At the band alignment (HSE06, as a correction to r2SCAN) level, the (010) surface of CaMgGaTaO6 in Pc (against: SiC) (remark: about 1.4 eV less on a face of like energy) shows a HSE06 hole injection barrier from cubic SiC of 2.25 eV.
According to band alignment (HSE06, as a correction to r2SCAN), the (0001) facet of trigonal LaHfTaO$_6$ in P312 (against: SiC) (remark: about 2.2 eV more on a face of like energy) has a HSE06 hole injection barrier from cubic SiC of -0.67 eV and a min(CBO, VBO) vs. cubic SiC (HSE06, most stable face) of -0.67 eV.
According to band alignment (HSE06, as a correction to r2SCAN), the (102) surface of ScGaO3 in Pnma (against: SiC) (remark: about 0.6 eV less on a face of like energy) has a HSE06 hole injection barrier from cubic SiC of 1.96 eV and a min(CBO, VBO) vs. cubic SiC (HSE06, most stable face) of 1.96 eV.